## Ga2BaO4 in P6_322, (10-10) facet, top layer Ga2O3, then Ga2O3, from the bulk band edges
r²SCAN results
E_vac − E_CBM: 3.43 eV